Task: estimate the HSE06 ΔSCF on r²SCAN geometries result for a Ga atom (with a share of the trapped electrons; neighbours O at 1.86, 1.89 and 1.96 Å; nearest metal Ga at 2.49 Å; 1.52 Å from the defect) at an O vacancy (charge 0; the missing O was bonded to 3 Ga; nearest metals Ga at 1.5 Å, Ga at 1.7 Å, Ga at 2.4 Å, Ga at 3.1 Å and Ga at 3.4 Å) in amorphous GaZnO_x (Ga/Zn = 5/1) (remark: not checked against measurements; a learned potential made the glass).
Answer: Ga 2p core-level binding energy shift relative to the Ga average in the defect-free film -0.40 eV